DFT results

When a Mn_{Ti} center in rutile (titania) (charge +1, spin 2, about C1 symmetry, nucleus: Ti with 6 O at 1.81 to 2.19 Å, 3.82 Å from the atom with the most spin, mean of 2 alike) is calculated with PBEsol on HSE06 geometries (remark: hardly checked against measurements for such a metal; a lower, rearranged state exists), the A_iso(⁴⁷Ti) is 0.37 MHz and the dipolar hyperfine constant T for ⁴⁷Ti (A∥ = a_iso + 2T) is 0.03 MHz.